Computed values

formula; space group; functional; avg. Bader vol. (Tl) [Å³]; avg. Bader vol. (Hg) [Å³]; avg. Bader vol. (O) [Å³]
TlHgO; C2/m; r2SCAN+rVV10; 26.7; 28.1; 14.3